Simulation summary

Within PBEsol on HSE06 geometries, a nearest-neighbor Vac_{Zn}–Li_{Zn} pair in zincite (ZnO) (charge -1, spin 1, about C1 symmetry, nucleus: Zn with 4 O at 1.95 to 1.97 Å, 1.97 Å from the atom with the most spin, the lower in isotropic coupling's size of 2 such) (remark: the isotropic part lacks core polarization) is found to have an isotropic hyperfine coupling constant of ⁶⁷Zn of -10.5 MHz and a ⁶⁷Zn anisotropic hyperfine constant b (A∥ = a + 2b) of 1.48 MHz.